First-principles data

| Formula | Case | Theory | Remark | Result |
|---|---|---|---|---|
| the gas-phase dissociative electron attachment e⁻ + NbOCl → NbO⁻ + Cl | - | PBE0-D3(BJ)//ωB97X-D3(BJ) | not checked against measurements | thermodynamic threshold energy at 0 K 3.48 eV |
| acetylacetone (enol) adsorbed on bare α-Al2O3(0001) | coverage 0.73 per nm², reacted: split into C5H7O2 (on Al) and H (on O), 1 O-H bond opened | HSE06-D3//r2SCAN+rVV10 | other products may be lower | reactive chemisorption energy, gas-phase reference (negative = exothermic) -3.12 eV |
| Sn-substituted ZrO2 (monoclinic, P21/c) with a Sn cation fraction of 3.12% | zero stress, one Zr31SnO64 special quasirandom structure (SQS) | DFT (LDA) | not checked against measurements | mean electronic dielectric constant 5.29 |
| polar orthorhombic (Pca21) Hf0.5Zr0.5O2 with Ce on 6.25% of the cation sites | (111) film at -2% biaxial strain, one quasi-random Hf15Zr15Ce2O64 cell, uniform polarization reversal with the polar and spacer layers swapping roles | HSE06 on r2SCAN+rVV10 geometries | not checked against measurements | polarization reversal barrier 28.4 meV per formula unit |